Task: estimate the r2SCAN+rVV10 result for F/a-HfO2 (bare surface) (coverage of 0.84 × 10¹⁴ cm⁻²) (remark: one small patch, and a learned potential made the glass).
Answer: length of the shortest adsorbate-to-surface F-Hf bond 1.91 Å